Formula & Case & Method & Remark & ⁶⁷Zn quadrupole coupling C_Q (eQV_zz/h) [MHz] \\
\hline
a-InGaZnO4 & Zn atom (bonded to 4 O at 1.95 to 2.02 Å), defect-free, melt-quenched sample 3 & r2SCAN with semicore states & such values missed their lab check; a learned potential made the glass & -14.3 \\